First-principles data

r2SCAN+rVV10 run on Si0.5Ge0.5(100)-(2×1), with one H on each dimer atom, etch step H2O2(g) → H2O (near the surface, with no covalent bond to it) + O (on a further Ge and a further Si), with the surface's Ge-Si parted (the first reaction of H2O2 near the Ge-Si dimer bond of (*Ge)(*Si)(*SiH)GeH), at a site with one Ge that starts bonded to H at 1.54, Si at 2.40, Si at 2.46 and Ge at 2.44 Å, 1.22 nm² cell (remark: one random arrangement of the alloy) finished: scissile O–O bond length in the transition-state geometry = 1.71 Å, lower bound on the wavenumber of the unstable (imaginary) mode at the TS = 364 cm-1